Computed values

1. amorphous indium gallium zinc oxide with an atomic ratio of In:Ga:Zn = 2:1:2, O atom (bonded to 1 In and 3 Zn; 2.37 Å from the defect) at an O vacancy (charge +2; the missing O was bonded to 2 In and 2 Zn; nearest metals Zn at 1.8 Å, In at 2.3 Å, Zn at 2.9 Å, In at 2.9 Å and Zn at 3.2 Å): DFT-r2SCAN (remark: not checked against measurements; a learned potential made the glass; without the cell's charged background, about 0.2 eV higher per unit of positive charge; with the core hole its sign may differ) initial-state O 1s core-level shift (CLS) from the mean O binding energy in the defect-free film 0.27 eV, ΔEB(O 1s, initial state) with respect to the same site in the defect-free cell -0.17 eV
2. a-SiOC (9 at.% C, H-free, Si42C10O64 supercell), one Ar atom, lowest-energy interstitial site of one cell, centre 3.33 Å from the nearest pristine host atom, shortest contact with the host Ar···O 3.33 Å: rev-vdW-DF2 on r2SCAN+rVV10 geometries (remark: not checked against measurements; the glass is a bond-switching model) incorporation energy relative to the isolated gas species (negative if bound) -0.24 eV
3. SiHCl3 adsorbed on Rh(111): optB88-vdW//rev-vdW-DF2 (remark: the same calculation in rev-vdW-DF2 missed its lab check on binding energies; some starts fell apart, so it may be short-lived) ΔG_ads (harmonic approximation, 200 °C, 10 Pa) 0.54 eV, ΔG_ads (harmonic approximation, 300 °C, 10 Pa) 0.77 eV, ΔG_ads (harmonic approximation, 400 °C, 10 Pa) 1.00 eV
4. (101) face of alpha-cristobalite SiO2 carrying 4.9 hydroxyls per square nanometre as single silanols, surface O atom (bonded to Si, and to Hf of the adsorbate; 0.4 Å below the adsorbate-free surface's top heavy atom) beside the adsorbed product of the step O-Hf(C5H5)(NMe2)2* + H2 → O-HfH(C5H5)(NMe2)* + HNMe2 (earlier: HfCp(NMe2)3 binds at O-H and loses NMe2 as HNMe2), surface coverage 0.61 nm⁻²: r2SCAN+rVV10 (remark: the product may have lower forms) O–Si bond length 1.60 angstrom, oxygen–hafnium bond distance to the adsorbate 1.94 angstrom
5. Lu3SnC (Pm-3m), r2SCAN structure: r2SCAN + Boltzmann transport with a constant relaxation time (remark: this method missed its lab check on Hall coefficients for a constant mean free path) weak-field ordinary Hall coefficient at 295 K -6.95 ×10⁻¹⁰ m³/C
6. isolated neutral B–Cs atom pair, lowest electronic state obtained, classical binary collision, repulsive part of the potential only, cesium on boron at rest, incident energy in the lab frame: scalar-relativistic r2SCAN (remark: not checked against measurements) nuclear stopping cross section per target atom at a projectile energy of 1329 eV 574 eV Å², nuclear stopping cross section per target atom at a projectile energy of 3988 eV 914 eV Å²
7. splitting of surface-bound CH3CH2OH into surface-bound CH3CH2O and one H adatom on Ru(0001) with C6H5C2H5 preadsorbed at an areal density of 1.3 nm⁻², 1.59 nm² cell, PhEt: ethylbenzene: harmonic transition-state theory on RPBE//rev-vdW-DF2 (remark: the reactant is unbound in this method, so this means little) log10 of the forward rate coefficient in s⁻¹ at 200 °C 5.8, log10 of the forward rate coefficient in s⁻¹ at 300 °C 7.1, log10 of the forward rate coefficient in s⁻¹ at 400 °C 8.0
8. stepped 4H-SiC(0001) surface with bilayer steps, H-terminated except at the reaction site, reaction H2(g) + Cl* → H* + HCl(g) (exchange with a surface group; the two bonds swap partners) at a surface C atom at a step's edge, H on an adjacent C, 2.62 nm² surface cell: r2SCAN+rVV10 (remark: not checked against measurements; other bonds change too) E(separated products) − E(separated reactants) -1.20 eV, reaction energy from separated reactants to adsorbed products, before desorption -1.40 eV, desorption energy E_des (gaseous product) 0.20 eV